Computed values

Compound & Space group & Case & Functional & Result \\
\hline
C$_2$H$_4$CuN$_8$O$_2$(10-1) surface & P-1 & top layer H, then N & r2SCAN+rVV10 & displacement of surface hydrogen atoms away from the middle of the slab -0.51 Å \\
Cs$_2$MgCl$_4$(001) surface & Pnma & top layer Cs, then 2 Cl, from the bulk band edges & r2SCAN+rVV10 & ionisation energy 6.8 eV \\